First-principles data

According to rVV10, Cu2TiCl6 (R3) (remark: doubtful) has an effective mass of electrons of 3.71 m_0.
At the LDA level, Cd2ZnSeS2 (Cmc21) (remark: doubtful: it includes the strain energy of another functional's geometry) shows a heat of formation of -0.67 eV per atom.